First-principles data

| Formula | Symmetry | Case | Theory | Surface energy [J/m²] |
|---|---|---|---|---|
| (11-20)-oriented PdAl4Si surface | R-3m | slab thickness = 4.2 Å | DFT-PBEsol | 1.2 |
| (001)-oriented YGaF6 surface | Fm-3m | slab thickness = 8.1 Å | SevenNet-l3i5 (machine-learned potential) | 0.6 |
| (110)-oriented Mo4Cr5 surface | I4/mmm | slab thickness = 18.9 Å | DFT-PBEsol | 3.0 |
| (100)-oriented HfRuSi surface | Pnma | slab thickness = 6.4 Å | DFT-r2SCAN | 2.8 |